Crystal	Case	Method	Remark	Isotropic ²⁹Si hyperfine coupling a [MHz]	Axial ²⁹Si hyperfine coupling b (A∥ = a + 2b) [MHz]
4H-SiC	Mg at the Si position neighboring Mg at the Si position, 4H polytype, charge -1, spin 3/2, on the hexagonal site of Si and the quasi-cubic site of Si, about C1 symmetry, nucleus: Si with 4 C at 1.81 to 1.89 Å, 3.89 Å from the atom with the most spin	HSE06	the isotropic part lacks core polarization	11.3	-0.45
Si	substitutional N neighboring substitutional Se, charge 0, spin 1/2, about C3v symmetry, nucleus: Si with 4 Si at 2.35 to 2.37 Å, 3.75 Å from the atom with the most spin, mean of 6 alike	DD-PBE0 on HSE06 geometries	the cell is far too small for this state; sensitive to the k-mesh; the isotropic part lacks core polarization	-13.1	-0.56